Simulation summary

Ba2BiInSe5 (Cmc21), (100) surface, ending in half a plane of Ba2BiInSe5 over Ba2BiInSe5, from the bulk band edges
functional: r²SCAN+rVV10
electron affinity: 3.5 eV

(011) triclinic V2LuO6 surface (P-1), O termination above O, O and V, from the bulk band edges
functional: r²SCAN+U
electron affinity: 4.9 eV

monoclinic AlNbO4 (C2/m), (100) surface, ending in O over Nb, from the bulk band edges
functional: DFT (r2SCAN)
electron affinity: 6.4 eV

(101) triclinic NiCaP2O7 surface (P-1), O termination above Ni, from the bulk band edges
functional: hybrid DFT (HSE06)
electron affinity: 3.2 eV